Simulation summary

Q: What does DFT (r2SCAN) give for monoclinic CuFeSeS [P2, No. 3]?
A: The largest atomic moment is 3.22 μB, the magnetisation is 0.00 T and the lead of parallel spins over the best other order is -411 meV per magnetic atom.

Task: estimate the r²SCAN+rVV10 result for monoclinic MnNi2P2 [P2_1/m, No. 11].
Answer: largest atomic moment 2.69 μB, magnetisation 0.00 T, size of the spin polarisation at Fermi level 0.0 % and lead of parallel spins over the best other order -26 meV per magnetic atom

Q: What does DFT (r2SCAN) give for ThCo3Cu2 [P6/mmm] (remark: the magnetic order is undecided)?
A: The largest atomic moment is 1.57 μB, the magnetisation is 0.47 T, the size of the spin polarisation at Fermi level is 38 % and the lead of parallel spins over the best other order is 0.0 meV per magnetic atom.

Task: estimate the DFT (r2SCAN) result for cubic PuNi4Cd [F-43m, No. 216].
Answer: largest atomic moment 4.50 μB, magnetisation 0.06 T, size of the spin polarisation at Fermi level 3 % and lead of parallel spins over the best other order -24 meV per magnetic atom

Q: What does DFT (r2SCAN) give for cubic Cr2RhO4 [Fd-3m, No. 227]?
A: The largest atomic moment is 2.38 μB, the magnetisation is 0.45 T and the lead of parallel spins over the best other order is -156 meV per magnetic atom.

Q: What does r²SCAN+U give for monoclinic Co2ClF5 [C2, No. 5]?
A: The largest atomic moment is 3.04 μB, the magnetisation is 0.00 T and the lead of parallel spins over the best other order is -122 meV per magnetic atom.

Q: What does r²SCAN+rVV10 give for orthorhombic RbMnSbSe3 [Cmc2_1, No. 36]?
A: The largest atomic moment is 4.19 μB, the magnetisation is 0.00 T and the lead of parallel spins over the best other order is -52 meV per magnetic atom.

Q: What does DFT (r2SCAN) give for orthorhombic Ho3Hg [Pnma, No. 62] (remark: 4f moments left out)?
A: The largest atomic moment is 0.11 μB, the magnetisation is 0.08 T, the size of the spin polarisation at Fermi level is 21 % and the lead of parallel spins over the best other order is 6 meV per magnetic atom.